Calculated properties

According to r²SCAN, AlB2-type manganese diboride (space group No. 191) has a density of 5.38 g/cm³, an energy above competing phases of 3 meV/atom, a cohesive energy of 5.54 eV/atom and a states at Fermi level of 0.08 per eV per atom. In experiments on it, the density is 5.34 g/cm³ (hexagonal, theoretical density).

According to r²SCAN, MoTc2Ge (space group Fm-3m) has a density of 10.50 g/cm³, an energy above competing phases of 21 meV/atom, a cohesive energy of 5.60 eV/atom and a states at Fermi level of 0.48 per eV per atom.